Calculated properties

With r2SCAN+rVV10, we obtain for tetragonal PbTiO3(100) on top of hexagonal MoS2(0001) a work of separation (WoS) of 0.514 J/m^2, a minimum atom–atom distance between film and substrate of 2.84 Å and an interface dipole of 0.198 eV. Calculations on a BaZrN2(001)/Se(10-10) junction with r2SCAN+rVV10 with HSE06 band edges yield a valence band step from the substrate to the film of -0.216 eV and a conduction band step from the substrate to the film of 0.193 eV. With r2SCAN+rVV10 with HSE06 band edges, we obtain for I4/mmm Mn2Au(110) on R-3m RbSmSe2(10-14) (remark: this method failed a lab check: a barrier's change between two metals on one substrate; 4f levels left out) an electron Schottky barrier of 0.620 eV and a hole Schottky barrier of 1.89 eV. Calculations on monazite-type CaSO4 [P21/c] with an optimally tuned hybrid (PBE-based) yield a computed direct–fundamental bandgap difference (optimally tuned hybrid functional) of 0.00 eV, an optimally tuned short-range exact-exchange fraction of 36.1 % and a Wannier spread Ω of the orbital used for tuning of 1.68 Å². With r2SCAN+rVV10, we obtain for P63/mmc Dy(0001) on P-3m1 SrMg2Sb2(0001), fit 2 a minimum atom–atom distance between film and substrate of 3.02 Å and an interface dipole of 0.601 eV. Calculations on Sr2Nb2O7(010) on top of Si(100) with r2SCAN+rVV10 yield a work of separation (WoS) of 0.975 J/m^2, a minimum atom–atom distance between film and substrate of 1.67 Å and an interface dipole of -1.35 eV. With r2SCAN+rVV10, we obtain for TiGa3(101) on top of Cu(110), fit 4 a work of separation (WoS) of 3.27 J/m^2, a minimum atom–atom distance between film and substrate of 2.31 Å and a Φ(film) − Φ(substrate) of -0.0737 eV. With r2SCAN+rVV10, we obtain for cubic TaN(100) on top of Si(100) (remark: this method failed a lab check: work of separation) a work of separation (WoS) of 2.12 J/m^2. Calculations on W2C(010) on top of RuAs2(010) with r2SCAN+rVV10 yield a minimum atom–atom distance between film and substrate of 2.38 Å and an interface dipole of -0.411 eV. With r2SCAN+rVV10 with HSE06 band edges, we obtain for a ScPdSb(110)/RbLaSe2(10-14) junction a valence band step from the substrate to the film of 2.09 eV and a conduction band step from the substrate to the film of -0.377 eV. With r2SCAN+rVV10 with HSE06 band edges, we obtain for a Si(100)/AgInTe2(110) junction, fit 2 a valence band step from the substrate to the film of 0.189 eV and a conduction band step from the substrate to the film of 0.507 eV. With HSE06+SOC, we obtain for Al0.25Ga0.75N/Al0.125Ga0.875N on GaN(10−10) (remark: this method failed a lab check: barrier for holes) a valence band step from the second layer to the first layer of -0.0586 eV. Calculations on Ni3Se2(10-11) on top of BaNiO3(11-20) with r2SCAN+rVV10 (remark: this method failed a lab check: work of separation) yield a work of separation (WoS) of 0.975 J/m^2. Calculations on Fm-3m SnTe(110) on I4/mmm Pr2O2Te(103) with r2SCAN+rVV10 with HSE06 band edges (remark: 4f levels left out) yield a valence band step from the substrate to the film of 0.921 eV and a conduction band step from the substrate to the film of -1.07 eV. With a dielectric-dependent hybrid+SOC, we obtain for the β-Al0.5In0.25Ga1.25O3/β-Al0.5In0.5GaO3 interface, strained to β-In0.25Ga1.75O3 (010) a conduction band step from the first layer to the second layer of -0.270 eV, a computed Eg(first layer) of 5.07 eV and a computed Eg(second layer) of 4.69 eV. Calculations on Ca4Sb2O(001) on top of PbTe(100) with r2SCAN+rVV10 yield a work of separation (WoS) of 0.935 J/m^2, a minimum atom–atom distance between film and substrate of 3.06 Å and an interface dipole of -0.800 eV. Calculations on cubic TaN(100) on top of Na2Se(111), fit 2 with r2SCAN+rVV10 yield a minimum atom–atom distance between film and substrate of 2.39 Å and an interface dipole of 1.06 eV. Calculations on the Ir3Si(110)/AlAs(110) contact with r2SCAN+rVV10 with HSE06 band edges (remark: this method failed a lab check: a barrier's change between two metals on one substrate) yield an electron Schottky barrier of 1.14 eV and a hole Schottky barrier of 0.842 eV. With r2SCAN+rVV10, we obtain for In(101) on a MgTiO3(0001) substrate an equilibrium interface separation deq of 2.50 Å. With r2SCAN meta-GGA, we obtain for the zinc indium tin oxide ZnIn2SnO6 [Ibca] a shear modulus of elasticity of 65 GPa and an E-modulus of 173 GPa. Calculations on Fm-3m Co2MnGe(111) on Fm-3m Cs2TeBr6(111) with r2SCAN+rVV10 yield a minimum atom–atom distance between film and substrate of 2.47 Å and an interface dipole of -0.587 eV. Calculations on ScTe(10-11) on top of BAs(110) with r2SCAN+rVV10 yield a minimum atom–atom distance between film and substrate of 2.24 Å and an interface dipole of -1.46 eV. With r2SCAN+rVV10 with HSE06 band edges, we obtain for C2/m As2Te3(001) on Cmc21 BaZnF4(110) a valence band step from the substrate to the film of 3.35 eV and a conduction band step from the substrate to the film of -3.15 eV. Calculations on a MgAl2O4(111)/MgAl2C2(0001) junction with r2SCAN+rVV10 with HSE06 band edges yield a valence band step from the substrate to the film of -3.92 eV and a conduction band step from the substrate to the film of 0.820 eV. Calculations on the Pd5B2(100)/RbNdS2(10-14) contact with r2SCAN+rVV10 with HSE06 band edges (remark: this method failed a lab check: a barrier's change between two metals on one substrate; 4f levels left out) yield an electron Schottky barrier of 0.980 eV and a hole Schottky barrier of 2.10 eV. With r2SCAN+rVV10 with HSE06 band edges, we obtain for CaFI/MoSe2 bilayer (remark: this method failed a lab check: barrier for holes) a valence band step from the top layer to the bottom layer of 1.44 eV. Calculations on a MoO3(100)/GeSe(001) junction with r2SCAN+rVV10 with HSE06 band edges yield a valence band step from the substrate to the film of -2.67 eV and a conduction band step from the substrate to the film of -0.795 eV. With r2SCAN+rVV10, we obtain for YP(100) on top of MnGa(001) a work of separation (WoS) of 2.46 J/m^2 and a minimum atom–atom distance between film and substrate of 2.63 Å. With r2SCAN+rVV10, we obtain for Fm-3m LaBi(100) on R-3c AlF3(10-14) (remark: this method failed a lab check: work of separation) a work of separation (WoS) of 0.721 J/m^2. With r2SCAN+rVV10, we obtain for ZnGeP2(110) on top of CuGaSe2(110) a work of separation (WoS) of 1.57 J/m^2, a minimum atom–atom distance between film and substrate of 2.22 Å and an interface dipole of 0.142 eV. Calculations on a film of BaY on amorphous SiO2 with r2SCAN with HSE06 band edges (remark: a learned potential made the glass; doubtful) yield a hole Schottky barrier of 6.51 eV. With r2SCAN+rVV10, we obtain for Fm-3m HfN(100) on Pnnm RuAs2(101) a minimum atom–atom distance between film and substrate of 2.58 Å and an interface dipole of -2.64 eV.